First-principles data

Task: estimate the r2SCAN+rVV10 result for the reaction P(SiH3)3(g) → P(SiH3)2* + SiH3* (dissociative adsorption; P(SiH3)2 goes to the Si adatom and SiH3 to the Si rest atom) at an adatom and the nearest rest atom (bare Si and bare Si) on clean Si(111)-2×2 with adatoms (1.54 nm² cell).
Answer: zero-point vibrational contribution to the energy of the activated complex, relative to the separated reactants 0.02 eV and change in the product's energy relative to the separated reactants on including ZPE 0.02 eV